The reaction O-H* + SiHCl3 → O-SiHCl2* + HCl on a-SiO$_{2}$ slab with 4.1 surface OH per nm² (1.45 nm² periodic slab model) was studied in r²SCAN+rVV10 (remark: this method missed its lab check on barriers; one patch of a glass that a learned potential made; the reference surface relaxed to a lower form; the slab has a lower form), where its energy of the transition state with respect to the separated reactants equals 0.16 eV.